The reaction O-WCl4* + ZnEt2 → O-WEtCl3* + ZnEtCl (ligand swap with a co-reactant; following O-H* + WCl5 → O-WCl4* + HCl; the grafted W is bonded to one O and one OH of the surface) on α-cristobalite SiO2(101) with 4.9 single silanols per nm² (1.63 nm² cell) was studied in HSE06-D3(BJ)//r2SCAN+rVV10 (remark: not checked against measurements), where its E_ads before reaction (negative = bound) equals -0.82 eV, its reaction energy after desorption of the gaseous product, relative to the separated reactants equals -0.83 eV, its E(separated products, best site found) − E(separated reactants) equals -0.79 eV, its pre-desorption reaction energy, from separated reactants to adsorbed products equals -1.65 eV and its ΔE_des of the gaseous product equals 0.82 eV.